Computed values

We ran DFT-PBEsol on the band of the Hf-F stretch of F bonded to two Hf (mixed with the skeletal bend at Hf bonded to four F and three O; skeletal bend at Hf bonded to three F and four O; the lower in wavenumber of 2 such; 3 modes per cell) on fluorinated monoclinic HfO2(-111), with 18.3 F per nm² (1.3 nm² cell) (remark: such values missed their lab check in r2SCAN+rVV10; less sure, as it couples to atoms that were held) and found that its intensity-weighted ⟨ν̃_harm⟩ is 366 cm^-1. We ran r²SCAN+rVV10 on the band of the symmetric C-H stretch of CH2 bonded to C and three Mo (one mode per cell) at the reacting site after the step ZnEt2 → ZnEt* + Et* on bare Mo(110) surface (1.1 nm² cell) (remark: such values missed their lab check in r2SCAN+rVV10; the product may have lower forms) and found that its vibrational frequency in the harmonic approximation is 2656 cm^-1 and its harmonic frequency with H replaced by D is 1932 cm^-1.